Simulation summary

At the HSE level, an aluminum dopant on a germanium site in a sheet of GeSnTe₃ (1 in 6) (remark: doubtful: the average over energy may be far from the value at the Fermi level itself, and can even change the other way) shows a density of states within about 0.4 eV of the Fermi energy of 0.333 states/eV per atom.

According to HSE, ordered Ta₁.₅Nb₀.₅Mn (space group No. 123) has a calculated Eg of 0.00 eV.

At the r²SCAN level, a neutral tungsten vacancy in Nb₆RhW (space group No. 139) (32-atom cell) shows a density of states within about 0.4 eV of the Fermi energy of 0.830 states/eV per atom.

According to HSE, B₄TaV (space group No. 191) has a density of states within about 0.2 eV of the Fermi energy of 0.303 states/eV per atom.

According to r²SCAN, NiPdTe (010) (space group No. 62) (9.4 Å film) has a mean NN distance of 2.520 Å, a film thickness measured between the outermost atomic centers of 8.381 Å and a minimum distance between any two atoms of 2.429 Å.

At the GGA-PBEsol level, AuBaPd₂Sr₃ (space group No. 160) shows a V/N of 30.0 Å³/atom.

According to r²SCAN, a neutral fluorine vacancy in AgCsF₆Pb (space group No. 149) (27-atom cell) has a calculated energy separation between the highest filled and lowest empty states of 0.302 eV.

According to r²SCAN, a phosphorus dopant on a sulfur site (site 2 of 3) in ordered Cd₀.₆Zn₀.₄S (space group No. 5) (10% P) has an a of 12.57 Å, a unit-cell parameter b of 5.697 Å, a unit-cell edge length c of 8.898 Å, a ⟨d⟩ from the doped site to its 4 NNs of 2.410 Å and a volume change per atom of 0.082 %.

At the HSE12 level, MgS (100) (space group No. 136) (10.2 Å film) shows a calculated Eg of 4.92 eV.

At the HSE level, the (11-20) surface of Rb2K2CdP2 (space group R-3m) (11.6 Å film) shows a calculated smallest direct gap of 1.008 eV.

At the HSE level, a neutral Ca-on-Mg antisite in CaMgIn (space group Pnma) (24-atom cell) shows a density of states within about 0.4 eV of the Fermi energy of 0.528 states/eV per atom.

According to r2SCAN+rVV10, Ge₃RuSr (112̄0) (space group No. 194) (9.2 Å film) has an electron work function of 4.15 eV.

According to HSE, In₃Pt₂Y₂ (001) (space group No. 12) (6.8 Å film) has an electron work function of 4.06 eV.

According to HSE, Bi₂O₂Sr₂Te₃ (space group No. 12) has a calculated Eg of 1.35 eV.

According to r²SCAN, Cu substituting for Rh in RhCoNiAl3 (space group P4mm) (1 in 4) (remark: doubtful) has a total spin moment per cell of 3.112 μ_B.

According to r²SCAN, a gold dopant on a palladium site (next to 3 Ge and 9 Pd) in Ge₉Pd₂₅ (space group No. 147) (1 in 25) has a density of states within about 0.4 eV of the Fermi energy of 0.402 states/eV per atom.

At the PBEsol+SOC level, FeLa₂LiO₆ (space group No. 148) (remark: not the ground state) shows a largest local magnetic moment (spin contribution) of 2.289 μ_B and a max. abs. orbital moment on a single atom of 0.001 μ_B.

At the AM05 level, a zinc dopant on a gallium site in chalcopyrite CuGaS₂ (1 in 8) (remark: doubtful: it includes the strain energy of another functional's geometry) shows an energy of substitution of 0.46 eV.

According to vdW-DF2, an indium dopant on an aluminum site (site 1 of 3) in Al₅Ru₆Ti (space group No. 12) (1 in 15) has a density of states within about 0.4 eV of the Fermi energy of 0.761 states/eV per atom.

According to PET-OMat-S (machine-learned potential), a bismuth dopant on a tin site in ordered Sn₀.₁Ge₀.₉ (space group No. 119) (1 in 5) has an energy of substitution of 0.64 eV.

At the r²SCAN level, AgCsS₂Zn (space group No. 67) shows a V/N of 26.6 Å³/atom.

At the r²SCAN level, a tungsten dopant on a zirconium site in Ni₂Si₂Zr (space group No. 139) (1 in 5) shows an a of 3.683 Å, a unit-cell edge length c of 9.778 Å, a ⟨d⟩ from the doped site to its 16 NNs of 2.940 Å and a volume change per atom of -2.186 %.

According to PET-OMat-S (machine-learned potential), a neutral Ge vacancy (site 3 of 6) in SnGe3 (space group C2/m) (32-atom cell, Sn-rich) has a formation enthalpy of 2.18 eV.

According to GGA-PBEsol, a neutral lead-on-germanium antisite (site 2 of 3) in gamma-Ge₄O₉Pb (28-atom cell, from the pure elements) has a formation enthalpy of 3.32 eV.